Calculated properties

Compound; Space group; Case; Functional; Thermopower at 600 K for a doping level of 1e+18 cm⁻³ [μV K⁻¹]; Thermopower at 600 K for a doping level of 1e+19 cm⁻³ [μV K⁻¹]; Thermopower at 600 K for a doping level of 1e+20 cm⁻³ [μV K⁻¹]; Thermopower at 600 K for a doping level of 1e+21 cm⁻³ [μV K⁻¹]
monoclinic Cu₃KTe₂; No. 12; holes; HSE06 + spin-orbit coupling; 587; 389; 194; 43